Calculated properties

formula & space group & system & method & result \\
\hline
PtCaAs$_{2}$O$_{8}$ & C2/m & (001) biaxial strain, ε = +1% & HSE & computed lowest direct bandgap 3.457 eV; E(ε) − E(0) 1.158 meV atom⁻¹; mean in-plane stress σ$_{∥}$ (positive = tensile) 1.415 GPa \\
GaCdAsSe & R3m & same cell size and shape as CdInAsSe & LDA & wavenumber of the lowest-lying optical phonon at the Brillouin zone centre (negative if imaginary) 50.72 cm^-1 \\